r2SCAN ΔSCF on HSE06 geometries run on SiO₂ on Si₀.₇₅Ge₀.₂₅(110) pseudomorphic to Si, O atom (bonded to 2 Si at 1.62 to 1.69 Å with an angle of 126°; 3.2 Å from the defect's centre; 0.9 Å into the amorphous SiO2 from the interface) at a Si dangling bond (backed by two Si and one Ge) (charge -1; 0.6 Å into the Si0.75Ge0.25 from the interface) in a stack (remark: atoms' shifts narrowly missed their lab check; one small model of the interface) finished: core-level O 1s binding-energy shift (relative to the mean line inside the amorphous SiO2 without the defect) = -1.61 eV
r2SCAN+rVV10 run on OH-terminated amorphous SiO₂ (4.1 OH nm⁻²), bis(cyclopentadienyl)dimethylhafnium adsorbed on a full inhibitor layer of acetic acid (bound by AcOH + OH* → C2H3O2* + H2O; 3.4 per nm²), less one molecule per cell,, cell footprint 1.45 nm² (remark: one patch of a glass that a learned potential made; the slab has a lower form) finished: shortest distance from the molecule's H to the surface's O = 2.41 Å, height of the precursor's Hf above the undisturbed layer's top heavy atom = 0.5 Å, net Bader charge of the adsorbed molecule = 0.01 e
PBEsol ΔSCF on r2SCAN+rVV10 geometries run on pristine molybdenum (110) substrate, O atom (bonded to C and Si, and to Mo of the surface) of intact adsorbed SiMe3(OMe), adsorbate coverage of 0.89 per nm² (remark: its lab check passed, but had no case like this) finished: core-level O 1s binding energy (from the Fermi level, calibrated to one measured line) = 533.06 eV
HSE06 on r2SCAN geometries run on low-density a-InGaZnO₄ (ρ = 5.53 g/cm³), In atom (bonded to 5 O; 3.53 Å from the defect) at an O vacancy holding one H (charge -1; as H on metal; the missing O was bonded to 1 Ga and 2 Zn; nearest metals Ga at 1.8 Å, Zn at 2.1 Å, Zn at 2.6 Å, In at 2.9 Å and Ga at 3.1 Å) (remark: such values missed their lab check, which had only other elements; a learned potential made the glass; the structure isn't a minimum in HSE06; it may ionize in a larger cell; metals trap two of the electrons, and in HSE06 such forms are almost never as stable as charge +1; includes a lasting rearrangement of the glass) finished: quadrupole coupling C_Q of ¹¹⁵In = -238 MHz
r2SCAN+rVV10 run on Ru(0001)-p(2×2)-O (θ = 1/4, hcp sites), Se atom (bonded to 2 H, and to Ru of the surface) of intact adsorbed H2Se, adsorbate coverage of 0.99 per nm² (remark: at best metastable, as a reacted form is lower) finished: bond length Se-H = 1.48 Å, bond length Se-Ru (to the surface) = 2.52 Å, height above the adsorbate-free surface's top heavy atom = 1.3 Å
harmonic transition-state theory on RPBE//rev-vdW-DF2 run on elementary step TiNI₃* + H* → TiNI₂* + HI* on N/Ti-terminated TiN(100) finished: log10 of the forward rate constant in s⁻¹ (200 °C, per site at unit coverages) = -2.3, log10 of the forward rate constant in s⁻¹ (300 °C, per site at unit coverages) = 0.4, log10 of the forward rate constant in s⁻¹ (400 °C, per site at unit coverages) = 2.4, log10 of the backward rate constant in s⁻¹ (300 °C, per site at unit coverages) = 9.1
r2SCAN run on m-HfO₂, F–H defect pair (F_{O}–Hᵢ), O site surrounded by 3 Hf atoms averaging 2.08 Å away, m_tot(q = +1) = 1 μB, m_tot(q = 0) = 0 μB, q = +1 not in its ground-state configuration (remark: one charge is never the lowest (negative U); such values missed their lab check) finished: relaxation energy (charge +1, from the geometry of charge 0) = 1.49 eV, relaxation energy (charge 0, from the geometry of charge +1) = 2.16 eV
r2SCAN+rVV10 run on clean (110) surface of tungsten, dichlorobis(cyclopentadienyl)hafnium adsorbed on a full inhibitor layer of (dimethylamino)trimethylsilane (bound by SiMe3(NMe2) → SiC5H14N* + ½ H2; 2.0 per nm²), cell footprint 1.48 nm² (remark: not checked against measurements) finished: molecular adsorption energy (negative if bound) = -0.56 eV
HSE06 ΔSCF on r2SCAN geometries run on amorphous InGaZnO_x (In/Ga/Zn molar ratio 1/1/2), no defects, quench #1 (remark: such values missed their lab check; a learned potential made the glass) finished: change in the mean binding-energy difference O 1s less In 3d (relative to crystalline In2O3) = 0.11 eV, change in the mean binding-energy difference O 1s less Ga 2p (relative to crystalline β-Ga2O3) = -0.22 eV, change in the mean binding-energy difference O 1s less Zn 2p (relative to crystalline ZnO) = -0.34 eV
RPBE-D3//r2SCAN+rVV10 run on InCl₃ adsorbed on Cl-terminated Si(100)-(2×1) with one Cl per dimer atom, molecular adsorption, coverage 0.85 nm⁻² (remark: not checked against measurements; counts from the monomer, though the vapour can be largely dimers) finished: adsorption energy (negative if bound) = -0.36 eV
PBEsol on rescaled r2SCAN geometries (VASP) run on hexagonal CSi in P6₃mc, No. 186, aluminum substituting for silicon at a double Shockley-type stacking fault on (0001), (6,2) in Zhdanov notation,, 4H host, Zhdanov sequence running toward the Si-terminated surface, -1 charge state, energy zero at its bulk hexagonal site on the polar SF's lower-energy side (remark: not checked against measurements; uncertain by about 0.01 eV from the potential step across the fault) finished: site energy (0.9 Å from the fault's middle towards the anion face, in cubic stacking) = 0.215 eV, site energy (1.6 Å from the fault's middle towards the cation face, in cubic stacking) = 0.150 eV, site energy (4.1 Å from the fault's middle towards the cation face, in cubic stacking) = 0.078 eV
rev-vdW-DF2 run on SiH3I adsorbed on Si/Ti-terminated Ti5Si3(0001) (remark: the program warned about an electronic state; an adsorbate has partly split) finished: shortest bond from adsorbate Si to surface Ti = 2.51 Å, shortest bond from adsorbate H to surface Ti = 1.83 Å, shortest bond from adsorbate I to surface Ti = 2.71 Å, longest Si-H bond length within the adsorbate = 1.67 Å, Si-I bond length within the adsorbate = 3.02 Å
HSE06 run on beta-N₄Si₃, nitrogen–silicon divacancy (v_{N}–v_{Si}), N site surrounded by 3 Si atoms averaging 1.73 Å away, m_tot(q = 0) = 1 μB, m_tot(q = -1) = 0 μB, q = -1 not in its ground-state configuration (remark: such values missed their lab check) finished: relaxation energy (charge 0, from the geometry of charge -1) = 0.72 eV, Huang Rhys factor (charge 0, from the geometry of charge -1) = 12, effective phonon energy (charge 0, along the 0/-1 configuration coordinate) = 50 meV, relaxation energy (charge -1, from the geometry of charge 0) = 0.91 eV, Huang Rhys factor (charge -1, from the geometry of charge 0) = 14, effective phonon energy (charge -1, along the 0/-1 configuration coordinate) = 54 meV
ωB97M-V with measured sublimation enthalpies run on reaction Rh(acac)(CO)2(g) + 3/2 CH3OH(g) → Rh(s) + 3/2 HCHO(g) + 3/2 C2H2(g) + 4 CO(g) + 7/2 H2(g), acac: acetylacetonate (remark: this method missed its lab check) finished: reaction enthalpy at 298 K = 7.04 eV
RPBE//rev-vdW-DF2 run on dissociation of adsorbed MoOCl₂ into adsorbed MoCl₂ and O on Mo/Si-terminated tetragonal MoSi₂(110) (remark: this method puts whole depositions too far uphill) finished: reaction energy (each species adsorbed separately) = 0.00 eV
RPBE on r2SCAN geometries run on cubic CoSi₂ in Fm3̄m, No. 225, Al impurity, rich conditions defined by equilibrium with the elemental solids or by vacancy formation energies falling to zero, other intermetallic or compound phases disregarded (remark: the same calculation in r2SCAN missed its lab check; this route is in doubt) finished: equilibrium activation energy of diffusion by Si vacancies, from its most stable site (Co-rich) = 2.94 eV, equilibrium activation energy of diffusion by Si vacancies, from its most stable site (Si-rich) = 3.56 eV